Computed values

According to r²SCAN with HSE06 band edges, a Ru dopant on a Cu site (Ru_Cu) in cuprite (red copper oxide) (best-case growth conditions for incorporation, μ_Ru = -0.45 eV and μ_Cu = 0 eV with the elemental standard states as zero) (remark: not checked against measurements) has a formation energy with Fermi level at valence band top (charge +1) of 1.35 eV, a formation energy with Fermi level at valence band top (charge 0) of 2.35 eV, a formation energy with Fermi level at valence band top (charge -1) of 4.09 eV and a formation energy with Fermi level in mid gap of 2.35 eV. According to r²SCAN, the Σ3 (112)[1-10] symmetric tilt grain boundary in rock-salt HfN has a shortest Hf-Hf distance of 3.09 Å, a shortest Hf-N distance of 2.12 Å and a shortest N-N distance of 3.02 Å. According to scalar-relativistic Hartree-Fock, an isolated pair of neutral Mg and Lu atoms (lowest electronic state found, classical scattering by the repulsive part of the potential, by centre-of-mass energy) (remark: not checked against measurements) has a momentum-transfer cross section (at 100 eV) of 3.90 Å², a momentum-transfer cross section (at 300 eV) of 2.20 Å², a momentum-transfer cross section (at 1000 eV) of 1.12 Å² and a momentum-transfer cross section (at 3000 eV) of 0.561 Å². At the HSE06 at r²SCAN's lattice level, the C–C complex (C_O–C_O) in cubic diindium trioxide (charge +4, C1 symmetry, local vibrational mode: the highest of 6 found about its light atoms, shared by the defect's C and C) (remark: its lab check passed, but had no case like this; further local modes may be missing) shows a harmonic wavenumber of 1433 cm-1. At the ωB97M(2)//PBE0-D3(BJ) level, the gas-phase reaction Ti(N(CH3)2)2Cl2 → TiH(N(CH3)2)Cl2 + CH3NCH2 (remark: the same calculation in ωB97M-V missed its lab check on main-group barriers; the saddle lies below the separated products) shows an activation enthalpy at 298 K (one step) of 205.7 kJ/mol. According to r²SCAN + T-matrix and Boltzmann transport, Gd on Si's site in 4H-SiC [P63mc] (4H polytype, quasi-cubic (k) Si site, charge -1, no free-carrier scattering, 1e20 defects/cm³) (remark: this method missed its lab check on dopants that give free carriers; the defect's scattering is probably a little low) has a lattice thermal conductivity at 300 K (perpendicular to c) of 138 W/(m K) and a lattice thermal conductivity at 300 K (along c) of 120 W/(m K). At the r²SCAN+rVV10 level, a C atom (in C10H8Co; bonded to H, 2 C and Co; one of 8 alike) of reacted CoCp2 (split into C10H8Co (on Co) and 2 × H (on Co)) on bare Co(0001) (coverage 1.19 per nm²) (remark: other products may be lower) shows a bond length C-H of 1.08 Å, a shortest bond length C-C of 1.42 Å, a longest bond length C-C of 1.45 Å, a bond length C-Co of 2.03 Å and a height above the adsorbate-free surface's top heavy atom of 2.8 Å. According to ωB97M-V//ωB97X-D3(BJ), the gas-phase dissociation Fe(CO)4(SMe2)⁺ → Fe(CO)4⁺ + Me2S (remark: not checked against measurements; far from the other functionals; the double hybrid and the other functionals disagree; a ground state's spin is unsure) has a dissociation energy at 0 K of 1.56 eV. According to rev-vdW-DF2, the dissociation step *CH₂OH → *CH₂ + *OH on the (111) facet of Ni (remark: not checked against measurements) has a reaction energy (each species adsorbed separately) of -0.72 eV. At the HSE06 level, S migration by the vacancy mechanism in beta-Si3N4 [P63/m] (path: the lowest for long-range travel, on N's site, paired with a vacancy of N, charge +2) (remark: a rival form or path lies close; not checked against measurements) shows a migration volume (positive if pressure raises the barrier) of 2.2 Å³, a slope of the migration barrier with tensile biaxial strain in the (001) plane of -219 meV/%, a slope of the migration barrier with tensile strain under uniaxial stress along [100] (minimum over orientations) of -251 meV/% and a slope of the migration barrier with tensile strain under uniaxial stress along [100] (maximum over orientations) of 150 meV/%. According to r²SCAN on HSE06 geometries, Sb on Si's site next to a vacancy of Si in diamond cubic Si [Fd-3m] (charge 0, spin 1/2, about Cs symmetry, nucleus: Si with 4 Si at 2.36 Å, 3.83 Å from the atom with the most spin) (remark: the ground state is unsure; the isotropic part lacks core polarization) has an isotropic ²⁹Si hyperfine coupling a of -29.7 MHz and an axial ²⁹Si hyperfine coupling b (A∥ = a + 2b) of -4.94 MHz. At the HSE06 level, P on Ga's site in zinc-blende GaAs [F-43m] (net spin 1 μB at charge +1 and 0 μB at charge 0, in a metastable form at charge 0) (remark: the same atoms are lower as another defect; such barriers missed their lab check, and real ones can be far lower) shows a classical capture barrier from the configuration-coordinate curves (electron capture at charge +1) of 0.10 eV, a Marcus capture barrier (electron capture at charge +1) of 0.09 eV, a classical capture barrier from the configuration-coordinate curves (hole capture at charge 0) of 1.55 eV and a Marcus capture barrier (hole capture at charge 0) of 1.34 eV. According to ωB97X-D3(BJ), gaseous MoOS2⁻ (doublet, anion of: oxodisulfidomolybdenum) has a harmonic wavenumber (mode 1 of 6 in ascending order) of 46 cm-1, a harmonic wavenumber (mode 2 of 6 in ascending order) of 159 cm-1, a harmonic wavenumber (mode 3 of 6 in ascending order) of 263 cm-1, a harmonic wavenumber (mode 4 of 6 in ascending order) of 515 cm-1, a harmonic wavenumber (mode 5 of 6 in ascending order) of 571 cm-1 and a harmonic wavenumber (mode 6 of 6 in ascending order) of 997 cm-1. According to r²SCAN+rVV10//rev-vdW-DF2, IrF₆* + AlH₂* → IrF₅* + AlH₂F* on Ir(111) (remark: this method puts whole depositions too far uphill; a bond is so stretched that an adsorbate may be little more than its pieces) has a reaction energy (each species adsorbed separately) of -3.41 eV. At the RPBE on r²SCAN geometries level, Mg_Al at the (111) SISF in scandium trialuminide (Al₃Sc) [No. 221] (R = 1/3[1̄1̄2]) (remark: not checked against measurements) shows a segregation energy (on the site nearest the fault plane, negative if bound) of 0.003 eV and a segregation energy (on the lowest site near the fault, negative if bound) of -0.009 eV. At the PBEsol ΔSCF on r²SCAN+rVV10 geometries level, an F atom (in F2S; bonded to S; one of 2 alike) of reacted SF4 (split into F2OS (with O from the slab, with no bond to the surface), HF (with H from the slab, with no bond to the surface) and F (on Al)) on a-Al₂O₃ functionalized with OH at 7.2 groups/nm² (surface concentration Γ = 0.90 nm⁻²) (remark: not checked against measurements; one small patch, and a learned potential made the glass; the surface is metastable, as it has a lower form; other products may be lower) shows a core-level F 1s binding-energy shift (relative to F bonded to S in gaseous SF4, the mean over its unlike such atoms) of -1.92 eV. At the HSE06 level, a Ti dopant on a Hf site (Ti_Hf) in ordered Hf₀.₅Zr₀.₅O₂ [No. 7] (polar orthorhombic phase, Hf and Zr in alternate (001) planes, charge -1, spin 1/2, about C1 symmetry, nucleus: Zr with 7 O at 2.05 to 2.25 Å, 3.42 Å from the atom with the most spin) (remark: hardly checked against measurements for such a metal; the isotropic part is numerically unsure by about 3 MHz; the isotropic part lacks core polarization) shows an isotropic ⁹¹Zr hyperfine coupling a of -4.66 MHz. According to r²SCAN, interstitial C in monoclinic HfO2 [P21/c] (net spin 0 μB at charge 0 and 1 μB at charge -1, in a metastable form at charge 0) (remark: one charge is never the lowest (negative U); such barriers missed their lab check, and real ones can be far lower) has a Marcus capture barrier (electron capture at charge 0) of 0.01 eV. At the r²SCAN on HSE06 geometries level, a Ni dopant on a Zn site (Ni_Zn) in zinc monoxide (ZnO) (charge +1, spin 3/2, about C3v symmetry, nucleus: Ni with 4 O at 1.86 to 1.87 Å, part of the defect and with the most spin) (remark: transition-metal guests' couplings missed their lab check; much of the isotropic part may be the PAW potential's error; the orbital term is left out, and may be large) shows an isotropic ⁶¹Ni hyperfine coupling a of 60.3 MHz. At the r²SCAN level, N on O's site in amorphous InGaZnO4 (at an O site originally bonded to Ga at 1.93 Å, Zn at 1.95 Å, Ga at 1.97 Å, Fermi level at the conduction band minimum, against ½N2 and ½O2) (remark: a learned potential made the glass; not checked against measurements, and a related check on crystals missed; a single hole may be bound too weakly; one site in one model) shows a formation energy (charge 0) of 4.34 eV. At the ωB97X-D3(BJ) level, gaseous Zn(SiH3)2⁻ (doublet, anion of: bis(silyl)zinc) shows a zero-point energy of 1.272 eV. According to optB88-vdW//rev-vdW-DF2, Al(N(CH₃)₂)F₂ adsorbed on Al-terminated Al₃Ti(110) (remark: the same calculation in rev-vdW-DF2 missed its lab check on binding energies) has a harmonic free energy of adsorption at 10 Pa (200 °C) of -1.10 eV, a harmonic free energy of adsorption at 10 Pa (300 °C) of -0.82 eV and a harmonic free energy of adsorption at 10 Pa (400 °C) of -0.54 eV. According to LAK on r²SCAN geometries, a Ga atom (neighbours O at 1.83, 1.83 and 1.89 Å; nearest metal Ga at 3.03 Å; 1.91 Å from the defect) with the most spin in its sphere at an O vacancy (charge +1; the missing O was bonded to 3 Ga; nearest metals Ga at 1.8 Å, Ga at 1.9 Å, Ga at 2.5 Å, Zn at 3.1 Å and Ga at 3.4 Å) in a-Ga-Zn-O (cation ratio Ga:Zn = 5:1) (remark: a learned potential made the glass; this form is never the stable one in HSE06) has a net s spin on the atom (in its PAW sphere) of 0.100 electrons, a net p spin on the atom (in its PAW sphere) of 0.099 electrons and a net d spin on the atom (in its PAW sphere) of 0.006 electrons. At the optB88-vdW//rev-vdW-DF2 level, the reaction CH3NCH2* + O* → CH3NCH* + OH* on Ru(0001) (remark: the same calculation in rev-vdW-DF2 missed its lab check) shows an activation barrier from the separately adsorbed reactants of 1.40 eV.